MoCl5 adsorbed on a full inhibitor layer of pivalic acid (bound by tBuCOOH + OH* → C5H9O2* + H2O; 2.8 per nm²) on a-SiO2 (4.1 OH/nm²) (1.45 nm² surface unit cell) was studied in r²SCAN+rVV10 (remark: one patch of a glass that a learned potential made; the slab has a lower form), where its shortest adsorbate–surface Cl–H distance (Cl of the adsorbate, H of the surface) equals 2.25 Å, its shortest Mo–O distance between the molecule and an inhibitor (Mo in the molecule, O in the inhibitor) equals 2.11 Å, its elevation of the precursor's Mo above the highest non-hydrogen atom of the undisturbed layer equals -1.4 Å and its net Bader charge of the adsorbed molecule equals -0.12 e. Within ωB97M-V//ωB97X-D3(BJ), the gas-phase dissociative electron attachment e⁻ + FeCp2 → FeCp + Cp⁻ (remark: not checked against measurements; a ground state's spin is unsure) is found to have a thermochemical onset at 0 K of 2.47 eV. Mode I cleavage on (211) in cubic calcium fluoride (CaF2) (Fm-3m, no. 225) (fluorite structure, cleaved between atomic layers 1.11 Å apart, both surfaces terminated by Ca and F) was studied in r2SCAN meta-GGA (remark: not checked against measurements; may depend on the slab's thickness), where its ideal work of separation to form two surfaces relaxed with (1×1) periodicity equals 1.455 J/m². the molecular O2 interstitial defect in a-InGaZnO4 cooled at a rate of 270 K ps⁻¹ (referenced to O2 gas with the Fermi level at the bottom of the conduction band, in the configuration beside a void that for defect charge 0 is triplet O2, one oxygen atom bonded to no metal and the other to indium at 2.52 Å) was studied in HSE06 hybrid DFT (remark: a learned potential made the glass; not checked against measurements, and a related check on crystals missed; without dispersion; one site in one model), where its E^f (q = 0) equals 0.93 eV, its E^f (q = -1) equals 0.25 eV and its E^f (q = -2) equals 0.09 eV. Within r2SCAN meta-GGA, an In atom (bonded to 6 O; 3.76 Å from the defect) at interstitial H (charge +1; as a hydroxyl; nearest metals Ga at 2.4 Å, Zn at 2.5 Å, Zn at 2.6 Å, Zn at 2.8 Å and Ga at 2.9 Å) in amorphous In-Ga-Zn-O (In:Ga:Zn = 1:1:2) (remark: not checked against measurements; a learned potential made the glass; without the cell's charged background, about 0.2 eV higher per unit of positive charge; with the core hole its sign may differ) is found to have an initial-state indium 1s core-electron binding energy minus its mean value in the film without defects of 0.12 eV and an initial-state chemical shift of the In 1s XPS binding energy from the same atom's defect-free value of -0.01 eV. Interstitial Si in rutile TiO2 (P42/mnm) (in the growth that favours it most, with chemical potentials relative to the elements of -1.65 eV for Si) was studied in r²SCAN with HSE06 band edges + a polaron self-interaction correction (remark: a lower state may be missing; not checked against measurements), where its E_f(q = +3, E_F = E_VBM) equals -7.68 eV. Within PBE0-D3(BJ)//ωB97X-D3(BJ), the gas-phase dissociative ionization e⁻ + Mo(NtBu)(OH)2 → Mo(NtBu)(OH) + OH⁺ + 2 e⁻ (remark: not checked against measurements; a ground state's spin is unsure) is found to have a thermochemical onset at 0 K of 16.93 eV. Within r2SCAN meta-GGA, Ta(Al) in cubic aluminum phosphide is found to have a Bader charge of the Ta atom in charge state +2 of 1.75 e, a Bader charge of the Ta atom in charge state +1 of 1.60 e and a Bader charge of the Ta atom in charge state 0 of 1.41 e. Within B2GP-PLYP-D3(BJ)//ωB97X-D3(BJ), the gas-phase dissociative electron attachment e⁻ + RuO(OH)2 → Ru(OH)2⁻ + O (remark: not checked against measurements; a ground state's spin is unsure) is found to have a thermochemical onset at 0 K of 3.33 eV. The reaction AsH2C(CH3)3(g) → AsHC(CH3)3* + H* (dissociative adsorption) at neighbouring atoms of two dimers in one row (bare Ge and bare Ge) on clean Si(001)-2×1 (2.36 nm² cell) was studied in HSE06-D3(BJ)//r²SCAN+rVV10 (remark: not checked against measurements), where its energy of adsorption before reaction, with negative values for bound states equals -1.56 eV. the Σ21 (4-21)[11-2] symmetric tilt grain boundary in fcc Al was studied in LAK + Landauer transport (remark: the same calculation in r2SCAN missed its lab check), where its specific resistance (resistance × area) equals 0.325 fΩ m², its mean electron reflection probability equals 31.1 % and its G/A (Landauer) equals 0.9587 ×10¹⁵ S/m². Within harmonic transition-state theory on rev-vdW-DF2, the reaction CH3C(CH2)C(CH3)CH3* → dmbd* + H* on Ru(10-15) (dmbd: 2,3-dimethylbutadiene) (remark: this method missed its lab check on barriers) is found to have a log10 k_f(200 °C) in s⁻¹ of 13.0, a log10 k_f(300 °C) in s⁻¹ of 13.0, a log10 k_f(400 °C) in s⁻¹ of 13.0 and a log10 of the reverse rate coefficient in s⁻¹ per surface site at 300 °C, for unit coverages of the reacting species of 6.9. Within r2SCAN meta-GGA, Ta(In) in zinc blende indium arsenide (F-43m, no. 216) (net charge +2 e) (remark: the host's gap nearly or wholly closes in this functional) is found to have an on-site IFC of Ta (isotropic) of 16.2 eV/Å². Y-doped wurtzite AlN with Y on 8.33% of cation sites, confined to alternate (0001) planes (σ = 0, Al44Y4N48 supercell) was studied in r2SCAN meta-GGA (remark: not checked against measurements), where its unit-cell parameter a equals 3.168 Å and its unit-cell dimension along the c axis equals 5.035 Å. Within ωB97X-D3(BJ), gaseous Rh(PF3)4⁺ (singlet, cation of: tetrakis(trifluorophosphine)rhodium) is found to have a centre-to-ligand Rh–P distance of 2.254 Å, a smallest P–Rh–P valence angle of 90 ° and a largest P–Rh–P bond angle of 174 °. an isolated neutral Mg–S atom pair (classical trajectories on the repulsive branch of the lowest potential curve found, at the stated c.m. energy) was studied in scalar-relativistic ωB97M-V (remark: not checked against measurements), where its elastic momentum-transfer cross section Q_m at 100 eV equals 2.68 Å², its elastic momentum-transfer cross section Q_m at 300 eV equals 1.43 Å², its elastic momentum-transfer cross section Q_m at 1000 eV equals 0.664 Å² and its elastic momentum-transfer cross section Q_m at 3000 eV equals 0.263 Å².